NpH3F9 (Cc, No. 9) by r2SCAN+rVV10 → NN H–F separation 0.97 Å, NN Np–F separation 1.98 Å
La2AuSn2 (C2/m, No. 12) by r²SCAN → NN Au–Sn separation 2.78 Å, NN La–Sn separation 3.31 Å
HfFeAl (Amm2, No. 38) by r²SCAN → nearest-neighbour spacing d(Fe–Fe) 2.45 Å, NN Fe–Al separation 2.49 Å, NN Hf–Al separation 2.91 Å, NN Hf–Fe separation 2.91 Å
TmWC2 (Pnma, No. 62) by r²SCAN → NN W–C separation 2.00 Å, NN Tm–C separation 2.42 Å
Ti3MnPd2Al3 (P-62m, No. 189) by r²SCAN → NN Ti–Mn separation 2.40 Å, NN Pd–Al separation 2.72 Å
La2Pt3Zn4In (P-4m2, No. 115) by r²SCAN → NN Pt–Zn separation 2.54 Å, NN Zn–In separation 2.65 Å, NN La–Pt separation 3.19 Å
Li2CrVO4 (C2/m, No. 12) by r2SCAN+U → NN Cr–O separation 2.00 Å, NN V–O separation 2.01 Å, NN Li–O separation 2.07 Å
LaSc2 (R-3m, No. 166) by r²SCAN → nearest-neighbour spacing d(Sc–Sc) 3.20 Å, nearest-neighbour spacing d(La–La) 3.45 Å
LiBa4Bi3O12 (Im-3m, No. 229) by r²SCAN → NN Bi–O separation 2.02 Å, NN Li–O separation 2.23 Å, NN Ba–O separation 3.01 Å
HfSe (I41md, No. 109) by r²SCAN → NN Hf–Se separation 2.71 Å
Zn4Ga5Al2 (Immm, No. 71) by r²SCAN → nearest-neighbour spacing d(Zn–Zn) 2.39 Å, NN Zn–Ga separation 2.62 Å, NN Ga–Al separation 2.71 Å
SrLaAgSe3 (Pnma) by r2SCAN+rVV10 → NN Ag–Se separation 2.67 Å, NN La–Se separation 2.99 Å, NN Sr–Se separation 3.13 Å
Pt3CuSi5 (C2/c, No. 15) by r²SCAN → NN Pt–Si separation 2.42 Å, NN Cu–Si separation 2.51 Å
Sc4P3 (I-43d, No. 220) by r²SCAN → NN Sc–P separation 2.61 Å
Sc2Ni2Zn (Immm, No. 71) by r²SCAN → nearest-neighbour spacing d(Ni–Ni) 2.35 Å, NN Ni–Zn separation 2.47 Å, NN Sc–Ni separation 2.61 Å
Pd5Au6Zn (Immm, No. 71) by r²SCAN → NN Pd–Au separation 2.77 Å, NN Pd–Zn separation 2.78 Å
Y2Zn3Al (Imm2, No. 44) by r²SCAN → nearest-neighbour spacing d(Zn–Zn) 2.40 Å, NN Zn–Al separation 2.47 Å, NN Y–Zn separation 3.10 Å
Zr4SiAs (P4/mcc, No. 124) by r²SCAN → nearest-neighbour spacing d(As–As) 2.70 Å, nearest-neighbour spacing d(Si–Si) 2.70 Å, NN Zr–Si separation 2.81 Å
Ca3Au4In4 (Immm, No. 71) by r²SCAN → NN Au–In separation 2.75 Å, NN Ca–Au separation 3.22 Å
Ca2CoWO6 (R3, No. 146) by r2SCAN+U → NN W–O separation 1.90 Å, NN Co–O separation 2.05 Å, NN Ca–O separation 2.30 Å
GdLuCu2O2S2 (P4mm, No. 99) by r²SCAN → NN Lu–O separation 2.18 Å, NN Gd–O separation 2.26 Å, NN Cu–S separation 2.38 Å
Co2CuSi2 (P4/mbm, No. 127) by r²SCAN → NN Co–Si separation 2.30 Å, NN Cu–Si separation 2.50 Å
Zr2BN (Cmcm, No. 63) by r²SCAN → nearest-neighbour spacing d(B–B) 1.82 Å, NN Zr–N separation 2.21 Å
CoNi (Pmmn, No. 59) by r²SCAN → nearest-neighbour spacing d(Co–Co) 2.43 Å, nearest-neighbour spacing d(Ni–Ni) 2.44 Å, NN Co–Ni separation 2.45 Å
C16H12F3NO2 (P-1, No. 2) by r2SCAN+rVV10 → NN C–H separation 1.08 Å, NN O–N separation 1.22 Å, nearest-neighbour spacing d(C–C) 1.34 Å, NN C–F separation 1.34 Å
Pm3OSF5 (Pm, No. 6) by r²SCAN → NN Pm–O separation 2.31 Å, NN Pm–F separation 2.34 Å, NN Pm–S separation 2.93 Å
CoNbS2 (P21/c) by r²SCAN → NN Co–S separation 2.15 Å, NN Nb–S separation 2.41 Å
La2Pd4ZnSi3 (P-4m2) by r²SCAN → NN Pd–Si separation 2.45 Å, NN Pd–Zn separation 2.51 Å, NN La–Pd separation 3.27 Å
CaY5Sb6 (C2/m, No. 12) by r2SCAN+rVV10 → NN Y–Sb separation 3.07 Å, NN Ca–Sb separation 3.14 Å
Ti3InN (Cmmm) by r²SCAN → NN Ti–N separation 2.04 Å, NN Ti–In separation 2.87 Å
Mg2Ru2Ge (P4/mbm) by r²SCAN → NN Ru–Ge separation 2.41 Å, NN Mg–Ru separation 2.74 Å
ScTi2Se4 (C2/m, No. 12) by r²SCAN → NN Ti–Se separation 2.56 Å, NN Sc–Se separation 2.69 Å